Simulation summary

At the PBE level, TiZrSi2Ge2 (P2) shows a density of states N(E) averaged over approximately E_F ± 0.4 eV of 0.362 states/eV per atom.